{"compound": "bare TiN(100)", "system": "W atom (in C10H24N3W; bonded to 3 N, and to N of the surface) of the adsorbed product of the step W(NtBu)2(NMe2)2 → W(NtBu)2(NMe2)* + NMe2*, coverage 0.86 per nm²", "method": "r2SCAN+rVV10", "remark": "the product may have lower forms", "W-N bond length (min) [angstrom]": 1.78, "length of the longest tungsten–nitrogen bond [angstrom]": 2.15, "W–N(surf) bond length [angstrom]": 2.07, "vertical offset Δz from the highest non-H atom of the pre-adsorption surface [angstrom]": 2.1}